Simulation summary

Calculations on H2 adsorbed on amorphous SiO2 with 4.1 OH per nm², carrying the product of O-H* + RuCp2 → O-Ru(C5H5)* + CpH (1.45 nm² of surface per supercell) with optB88-vdW//r2SCAN+rVV10 (remark: not checked against measurements; one patch of a glass that a learned potential made; the precursor's own reaction is doubtful; the slab has a lower form) yield a molecular adsorption energy (negative if bound) of -0.32 eV.

With rev-vdW-DF2//r2SCAN+rVV10, we obtain for RuO4 adsorbed on a full inhibitor layer of pyrrole (bound by pyrrole → C4H4N* + ½ H2; 3.9 per nm²) on pristine (100) surface of TiN (1.78 nm² of surface per supercell) (remark: not checked against measurements; the inhibitors move aside, over an unknown barrier) a molecular adsorption energy (negative if bound) of -4.41 eV.

Calculations on tricarbonyl(trimethylenemethane)ruthenium adsorbed on a full inhibitor layer of pyridine (bound by pyridine → pyridine*; 2.5 per nm²) on clean Ru(0001) (1.57 nm² of surface per supercell) with optB88-vdW//r2SCAN+rVV10 (remark: not checked against measurements) yield a molecular adsorption energy (negative if bound) of -0.74 eV.

With rev-vdW-DF2//r2SCAN+rVV10, we obtain for HfCl4 adsorbed on a full inhibitor layer of ethanol (bound by EtOH + OH* → C2H5O* + H2O; 5.6 per nm²) on OH-covered Cu2O(100) (5.6 bridging OH per nm²), a model for native Cu oxide (1.43 nm² of surface per supercell) (remark: not checked against measurements) a molecular adsorption energy (negative if bound) of -0.30 eV.

Calculations on methanethiol adsorbed on a-Al2O3 (7.2 OH/nm²) (1.11 nm² of surface per supercell) with r2SCAN+rVV10 (remark: not checked against measurements; one patch of a glass that a learned potential made; the slab has a lower form) yield a molecular adsorption energy (negative if bound) of -0.80 eV.

Calculations on tricarbonyl(2,3-dimethylbutadiene)ruthenium adsorbed on Si(100)-2×1:H, with a single H on every dimer atom (1.18 nm² of surface per supercell) with optB88-vdW//r2SCAN+rVV10 (remark: not checked against measurements) yield a molecular adsorption energy (negative if bound) of -0.73 eV.

Calculations on MoO2Cl2 adsorbed on a full inhibitor layer of pyridine (bound by pyridine → C5H4N* + H*; 3.8 per nm²) on bare C54-TiSi2(001) (1.57 nm² cell) with optB88-vdW//r2SCAN+rVV10 (remark: not checked against measurements; it binds more strongly between the inhibitors; the adsorbed precursor is ionized, so this holds only at about one per cell; the slab has a lower form) yield a molecular adsorption energy (negative if bound) of -1.35 eV.

Calculations on bis(cyclopentadienyl)dihydridomolybdenum adsorbed on clean Cu(111) (0.88 nm² of surface per supercell) with optB88-vdW//r2SCAN+rVV10 (remark: not checked against measurements) yield a molecular adsorption energy (negative if bound) of -1.22 eV.

Calculations on bis(ethylcyclopentadienyl)ruthenium adsorbed on a full inhibitor layer of pyridine (bound by pyridine → C5H4N* + ½ H2; 4.7 per nm²), less one molecule per cell, on bare W(110) (1.48 nm² cell) with rev-vdW-DF2//r2SCAN+rVV10 (remark: not checked against measurements) yield a molecular adsorption energy (negative if bound) of -1.09 eV.

Calculations on tetrakis(dimethylamido)hafnium adsorbed on a full inhibitor layer of acetic acid (bound by AcOH + NH2* → C2H3O2* + NH3; 4.3 per nm²), less one molecule per cell, on amorphous Si3N4 with 4.3×10¹⁴ cm⁻² NH2 and 4.3×10¹⁴ cm⁻² NH (1.16 nm² of surface per supercell) with ωB97M-V//r2SCAN+rVV10 (remark: not checked against measurements; one patch of a glass that a learned potential made; the slab has a lower form) yield a molecular adsorption energy (negative if bound) of -1.25 eV.

Calculations on tricarbonyl(2,3-dimethylbutadiene)ruthenium adsorbed on amorphous Ta2O5 with 4.7 OH per nm² (1.27 nm² cell) with optB88-vdW//r2SCAN+rVV10 (remark: not checked against measurements; one patch of a glass that a learned potential made; the slab has a lower form) yield a molecular adsorption energy (negative if bound) of -1.31 eV.

With r2SCAN+rVV10, we obtain for TaCl5 adsorbed on a full inhibitor layer of aniline (bound by aniline → C6H6N* + ½ H2; 2.6 per nm²) on clean Mo(110) (1.54 nm² of surface per supercell) (remark: not checked against measurements) a molecular adsorption energy (negative if bound) of -1.09 eV.

With rev-vdW-DF2//r2SCAN+rVV10, we obtain for MoCl5 adsorbed on a full inhibitor layer of aniline (bound by aniline + OH* → C6H6N* + H2O; 2.3 per nm²), less one molecule per cell, on hydroxylated monoclinic ZrO2(-111), with 4.5 bridging OH per nm² (1.33 nm² cell) (remark: not checked against measurements; includes a rearrangement of the surface) a molecular adsorption energy (negative if bound) of -2.05 eV.

With ωB97M-V//r2SCAN+rVV10, we obtain for dichlorobis(cyclopentadienyl)hafnium adsorbed on a full inhibitor layer of butanethiol (bound by BuSH + OH* → C4H9S* + H2O; 3.3 per nm²) on a-HfO2 (6.7 OH/nm²) (1.19 nm² of surface per supercell) (remark: not checked against measurements; one patch of a glass that a learned potential made) a molecular adsorption energy (negative if bound) of -0.97 eV.

Calculations on MoCl5 adsorbed on clean Rh(111) (0.99 nm² of surface per supercell) with RPBE//r2SCAN+rVV10 (remark: not checked against measurements; its electronic state is in doubt; r2SCAN+rVV10's magnetism here may be an artefact) yield a molecular adsorption energy (negative if bound) of -2.07 eV.